Simulation summary

crystal  symmetry  case  expt.  functional  remark  result
Nb3VC2  P3m1  -  -  PET-OMAD-S (machine-learned potential)  -  mean atomic volume 13.0 Å3/atom
B1 LuN  -  -  formation enthalpy -339 kJ/mol (rock salt)  rev-vdW-DF2  doubtful: it includes the strain energy of another functional's geometry  formation energy -2.10 eV per atom
InGa₂As₃  P3m1  -  -  DFT-PBE  -  length of lattice vector a 4.175 angstrom; c-axis length 10.25 angstrom; density 5.140 g/cm^3; mean nearest-neighbour distance 2.522 angstrom; minimum interatomic distance 2.491 angstrom
Ba2TiNbO6  P4/mmm  neutral H interstitial, 30-atom cell, from the pure elements  -  BLYP  doubtful: it includes the strain energy of another functional's geometry  energy of formation 1.83 eV
SnSi₂Ge₃  Imm2  -  -  HSE06@PBE  -  computed lowest direct band-gap energy E_dir 0.892 eV
L10 NiFe  -  (1 1 0)-oriented surface, 10.5 Å thin film  -  PW91  -  average DOS within approximately ±0.2 eV of the Fermi level 0.835 states/eV per atom; degree of spin polarisation around E_F -63.19 %; largest single-site spin moment (m_max) 2.982 Bohr magnetons
Sn₂GeSiO₈  Imm2  -  -  DFT-PBE  -  average high-frequency dielectric constant 4.402; static refractive index n(0) averaged over directions 2.098
zinc-blende InP  -  -  a = 5.87 Å (300 K)  DFT-PBE  -  length of lattice vector a 5.959 angstrom